Calculated properties

When F trapped at a vacancy of W in WSi2 (I4/mmm) is calculated with PBEsol on rescaled r²SCAN geometries (remark: not checked against measurements), the log₁₀(N_vac/N_host) for a trapped F fraction of 0.5 at T = 100 °C is -60.5, the log₁₀(N_vac/N_host) for a trapped F fraction of 0.5 at T = 400 °C is -33.5 and the log₁₀(N_vac/N_host) for a trapped F fraction of 0.5 at T = 800 °C is -21.0.
When F trapped at a vacancy of Nb in Nb4N3 (I4/mmm) (the lowest of the inequivalent Nb sites) is calculated with PBEsol on rescaled r²SCAN geometries (remark: not checked against measurements; the lowest interstitial has a host atom off its site, which may take a high barrier to reach), the log₁₀(N_vac/N_host) for a trapped F fraction of 0.5 at T = 100 °C is -23.6, the log₁₀(N_vac/N_host) for a trapped F fraction of 0.5 at T = 400 °C is -13.1 and the log₁₀(N_vac/N_host) for a trapped F fraction of 0.5 at T = 800 °C is -8.2.
We ran PBEsol on rescaled r²SCAN geometries on F bound to the Ti vacancy in AlTi2C (P6_3/mmc, #194) (remark: not checked against measurements; the lone vacancy reconstructs, with one Al atom moved from its own site to a site of Ti) and found that its log₁₀(N_vac/N_host) for a trapped F fraction of 0.5 at T = 100 °C is -24.1, its log₁₀(N_vac/N_host) for a trapped F fraction of 0.5 at T = 400 °C is -13.4 and its log₁₀(N_vac/N_host) for a trapped F fraction of 0.5 at T = 800 °C is -8.4.
We ran r2SCAN meta-GGA on F trapped at a vacancy of C in VC (Fm-3m) (remark: not checked against measurements; run without spin, though r2SCAN would give the crystal moments) and found that its log₁₀(N_vac/N_host) for a trapped F fraction of 0.5 at T = 100 °C is -36.0, its log₁₀(N_vac/N_host) for a trapped F fraction of 0.5 at T = 400 °C is -19.8 and its log₁₀(N_vac/N_host) for a trapped F fraction of 0.5 at T = 800 °C is -12.2.